{"formula": "chalcopyrite-type BeSiP2", "xc": "r2SCANh", "calculated band gap [eV]": 1.93}
{"formula": "benitoite (TiBaSi3O9)", "xc": "DFT-r2SCAN", "total magnetic moment per atom [μB/atom]": 0.00}